Calculated properties

Crystal & Symmetry & Case & Functional & Remark & Result & measured \\
\hline
Nb₃S₈Ta & #160 & - & LDA & - & frequency of the lowest Γ-point optical mode (negative values denote imaginary frequencies) 94.60 cm^-1 & - \\
4H-SiC & P63mc & - & PBE+rVV10L & - & electron band mass 0.35 mₑ & electron mass = 0.36 m_e (4H, conductivity) \\
2H-SZn & - & - & HSE06@PBE & - & theoretical VBM–CBM gap 3.5 eV & band gap = 3.91 eV (2H, 2 K, gap at Gamma) \\
CoMgO₃ & #221 & - & PBEsol & doubtful & magnetic moment per atom 0.5 μB per atom & - \\
MgO₄SiZn & #24 & +3% shear deformation between [010] and [100] & PBEsol & - & electron band mass 0.37 mₑ & - \\
LaP₂Y & #123 & - & vdW-DF-cx & - & density of states within about 0.2 eV of the Fermi energy 0.091 states/eV per atom & - \\
HfN & #194 & (0001) plane strained biaxially by -0.5% & PW91 & - & density of states at the Fermi level 0.279 states/eV per atom & - \\
MnSe & #166 & at 4 GPa & HSE06 & - & theoretical VBM–CBM gap 2.3 eV & MnSe (NaCl type, Fm-3m) at ambient pressure: band gap = 2.5 eV \\
AlGaIn₂Se₆ & #187 & - & MACE-MPA-0 (machine-learned potential) & - & frequency of the lowest Γ-point optical mode (negative values denote imaginary frequencies) -82.02 cm^-1 & - \\
Hf3S4Se2 & - & sheet, -0.75% biaxial strain in its plane & HSE06@PBE & - & EA 4.7 eV & - \\
BiGeSbTe₄ & #12 & (010) plane strained biaxially by -0.5% & r2SCAN & - & lattice parameter along the a axis 26.59 Å; b-axis length 4.322 Å; lattice constant c 7.488 Å; crystallographic density Dx 7.089 g cm⁻³; mean nearest-neighbour (NN) spacing 2.997 Å; min. Ge–1NN distance 2.934 Å & - \\
Hg₅S₃SeTe & #160 & - & PBE & - & atomic volume 30 Å³ per atom & - \\
Ga₆SSe₂Te₃ & - & 2D sheet & PBE & - & lattice parameter along the a axis 6.842 Å; mean nearest-neighbour (NN) spacing 2.516 Å; distance between the outermost atomic planes 4.955 Å; min. Te–1NN distance 2.652 Å; maximum distance from Te to its first-shell neighbors 2.653 Å & - \\
Bi2TiAlO6 & R3 & - & SevenNet-l3i5 (machine-learned potential) & - & compression modulus 102 GPa & - \\
HfGeSiS6 & P2 & - & SevenNet-l3i5 (machine-learned potential) & - & atomic volume 33 Å³ per atom & - \\
KNbSe₃ & #160 & - & revPBE & - & atomic volume 29 Å³ per atom & - \\
MnCo2Pt3Ni2 & P4mm & - & r2SCAN & - & magnetic moment per atom 1.3 μB per atom & - \\
V2WCN2 & Pm & - & WC & - & density of states within about 0.2 eV of the Fermi energy 0.305 states/eV per atom & - \\
N₃NbTi₂ & #71 & (001) plane strained biaxially by +0.75% & PBEsol & - & density of states within about 0.2 eV of the Fermi energy 0.410 states/eV per atom; strain-induced change in total energy 1.645 meV/atom; half-trace of the in-plane stress tensor (compression negative) 4.291 GPa & - \\
B₂DyNi₂ & #15 & - & PBE & - & formation enthalpy -0.6 eV atom⁻¹ & - \\
GaS & - & 2D sheet, strained +3% along both in-plane axes & CHGNet 0.3.0 (machine-learned potential) & without LO-TO splitting & highest phonon wavenumber at q = 0 (without LO–TO splitting) 231 cm^-1 & - \\
Ag₃LaMn₂ & #191 & - & PBEsol & - & atomic volume 19 Å³ per atom & - \\
MgZn3O4 & Pmm2 & -3% biaxial strain in the (001) plane, other dimensions held & PBEsol & - & frequency of the lowest Γ-point optical mode (negative values denote imaginary frequencies) 78.70 cm^-1 & - \\
monoclinic NaOH & P21/m & -1% uniaxial strain along [100] & HSE06@PBE & - & theoretical Eg^dir 4.610 eV & - \\